Simulation summary

LiFe(SO4)F in C2/c; r2SCANh; magnetic moment: 0.0 Bohr magnetons per atom
Cu7O4(AsO4)2 in P-1; r²SCAN; magnetic moment: 0.0 Bohr magnetons per atom
Cu2 F6 Sr1 in Pnma; r²SCAN; magnetic moment: 0.0 Bohr magnetons per atom
Ag2GaBO4 in Pc; r²SCAN; magnetic moment: 0.0 Bohr magnetons per atom
PbBiTe3 in R-3; r2SCAN+rVV10; magnetic moment: 0.0 Bohr magnetons per atom
F1 Ga1 Pt2 Se5 in Cm; r2SCAN+rVV10; magnetic moment: 0.0 Bohr magnetons per atom
C1 N4 Ni2 Zr1 in R-3m; r2SCAN+rVV10; magnetic moment: 0.0 Bohr magnetons per atom
ordered In2.5Al0.5O2 in P-3m1; r²SCAN; magnetic moment: 0.0 Bohr magnetons per atom
In1 O5 Ru1 Ti2 in P21/m; r2SCAN+U; magnetic moment: 0.0 Bohr magnetons per atom
Sr3CoNbN4 in P21/c; r²SCAN; magnetic moment: 0.0 Bohr magnetons per atom
CaAg2WS4 in P-1; r²SCAN; magnetic moment: 0.0 Bohr magnetons per atom
YTa3V2Fe12 in I-4m2; r²SCAN; magnetic moment: 1.2 Bohr magnetons per atom
Na2HgSn in P63/mmc; r2SCAN+rVV10; magnetic moment: 0.0 Bohr magnetons per atom
Ga1 N2 Ti1 in Amm2; r²SCAN; magnetic moment: 0.0 Bohr magnetons per atom
Be2 Se3 Zn1 in P42/mmc; r2SCAN+rVV10; magnetic moment: 0.0 Bohr magnetons per atom
Bi1 Cu1 Ni2 O6 in R3; r2SCAN+U+rVV10; magnetic moment: 0.2 Bohr magnetons per atom